At the r2SCAN level, RhLiNa2Cl6 (space group R3) shows a CBM effective mass of 12.00 m_e. According to r2SCAN, In3Ag8Sr (space group R3m) has a resistivity–mean free path product along the worst axis of 18.4 ×10⁻¹⁶ Ω m². At the r2SCAN level, MnNbHf (space group I4mm) shows a mean atoms-in-molecules (AIM) basin volume for Hf of 15.7 Å³, a mean atoms-in-molecules (AIM) basin volume for Nb of 17.8 Å³ and a mean atoms-in-molecules (AIM) basin volume for Mn of 16.1 Å³. At the r²SCAN+rVV10 level, C12H8MnN8 (space group P21) shows a CBM effective mass of 27.00 m_e. According to r2SCAN, In3Ni4Y2 (space group Cmce) has a mean atoms-in-molecules (AIM) basin volume for Y of 16.0 Å³, a mean atoms-in-molecules (AIM) basin volume for Ni of 16.7 Å³ and a mean atoms-in-molecules (AIM) basin volume for In of 21.0 Å³. According to r²SCAN+U, Ca2Fe3SbP6O24 (space group R3) has a 3p orbital population per P atom (occupied states) of 1.0, an occupied P 3p band center relative to the valence band maximum of -5.25 eV, a 2p orbital population per O atom (occupied states) of 5.1 and an occupied O 2p band center relative to the valence band maximum of -3.07 eV. According to r²SCAN+rVV10, C3H5F5O2S (space group P21/c) has a mean atoms-in-molecules (AIM) basin volume for C of 7.2 Å³, a mean atoms-in-molecules (AIM) basin volume for H of 4.7 Å³, a mean atoms-in-molecules (AIM) basin volume for O of 15.8 Å³, a mean atoms-in-molecules (AIM) basin volume for S of 4.3 Å³ and a mean atoms-in-molecules (AIM) basin volume for F of 13.8 Å³. According to r2SCAN, In3AuPd2Mg3 (space group P-62m) has an E_form of -0.50 eV/atom. According to r2SCAN, AgBaGe2 (space group Cmcm) has a reflection dip wavelength λ_dip of 430 nm and a reflectance R(λ_dip) of 34 %. At the r2SCAN level, Zn3CaSi (space group Imma) shows a spectral reflectance R(λ) at 450 nm of 57 %, a spectral reflectance R(λ) at 550 nm of 51 %, a spectral reflectance R(λ) at 633 nm of 48 % and a spectral reflectance R(λ) at 650 nm of 48 %. At the r²SCAN+U level, U2KCs2Si4O14 (space group P2/m) shows a mean atoms-in-molecules (AIM) basin volume for Cs of 36.7 Å³, a mean atoms-in-molecules (AIM) basin volume for K of 18.2 Å³, a mean atoms-in-molecules (AIM) basin volume for U of 16.5 Å³, a mean atoms-in-molecules (AIM) basin volume for Si of 2.8 Å³ and a mean atoms-in-molecules (AIM) basin volume for O of 17.4 Å³. At the r2SCAN level, Zn4LaBa3 (space group P4/mmm) shows a net magnetic moment μ of 0.03 μB/atom.